Calculated properties

With r²SCAN, we obtain for BaZnGe (space group #63) a density of states N(E) averaged over approximately E_F ± 0.4 eV of 0.278 states/eV per atom. With DFT-LDA, we obtain for Fe3IrN (space group #221) a density of states N(E) averaged over approximately E_F ± 0.4 eV of 1.093 states/eV per atom, a spin polarisation of the electronic states near the Fermi level of -19.92 % and a maximum local spin moment of 2.332 μB. With WC, we obtain for Ti2Co (space group #140) a density of states N(E) averaged over approximately E_F ± 0.4 eV of 1.328 states/eV per atom. With r²SCAN+rVV10, we obtain for 1T-VSe2 (space group P-3m1) a density of states N(E) averaged over approximately E_F ± 0.4 eV of 0.588 states/eV per atom, a spin polarisation of the electronic states near the Fermi level of 78.49 % and a maximum local spin moment of 1.306 μB. Calculations on zinc-blende InBi with WC yield a density of states N(E) averaged over approximately E_F ± 0.4 eV of 0.128 states/eV per atom. Calculations on MoCoRh5Ga (space group Pmmm) with GGA-PBEsol yield a density of states N(E) averaged over approximately E_F ± 0.4 eV of 0.855 states/eV per atom, a G_VRH of 138.0 GPa, a Hill-averaged Young's modulus of 354.1 GPa, a highest Gamma-point phonon wavenumber of the calculated cell of 255.4 cm⁻¹, an E_mix (ref. MoRh6Ga and MoCo6Ga, both P4/mmm) of 9.740 meV atom⁻¹ and a Poisson's ratio (Voigt–Reuss–Hill average) of 0.283. With GGA-PBEsol, we obtain for MgHfP2 (space group #166) a density of states N(E) averaged over approximately E_F ± 0.4 eV of 0.185 states/eV per atom and a highest Gamma-point phonon wavenumber of the calculated cell of 336.3 cm⁻¹. With DFT-LDA, we obtain for Al2GaB6 (space group #166) a density of states N(E) averaged over approximately E_F ± 0.4 eV of 0.127 states/eV per atom, a highest Gamma-point phonon wavenumber of the calculated cell of 962.1 cm⁻¹ and an E_mix (ref. AlB2 and GaB2, both P6/mmm) of 14.97 meV atom⁻¹.